- SrMg2As2(10-12) [P-3m1], outermost layer As, subsurface Mg, from the bulk band edges: hybrid DFT (HSE06) EA 2.8 eV
- Zr2Ni2InSb(1 1 2) [I-42d], outermost layer InSb, subsurface 2 Ni, from the bulk band edges: hybrid DFT (HSE06) EA 4.2 eV
- AgRh(SO4)2 [C2/m], (101) surface, ending in O over 3 O, from the bulk band edges: DFT (r2SCAN) EA 5.5 eV
- CaB4O7 [Pmn21], (010) surface, ending in 2 O over CaB2, from the bulk band edges: hybrid DFT (HSE06) EA -0.3 eV
- KSn2Br5 [I4/mcm], (001) surface, ending in half a plane of K over 2 Br, from the bulk band edges: hybrid DFT (HSE06) EA 2.6 eV
- MnO(SO4) [C2/c], (11-1) surface, ending in O over Mn, from the bulk band edges: hybrid DFT (HSE06) EA 5.8 eV
- Ti2Pt2AlSb(0 0 1) [I-42d], outermost layer 2 Pt, subsurface Ti2AlSb, from the bulk band edges: DFT (r2SCAN) EA 4.1 eV
- La3SiN4F(0 1 1) [Pnma], outermost layer F, subsurface La, from the bulk band edges: DFT (r2SCAN) EA 0.4 eV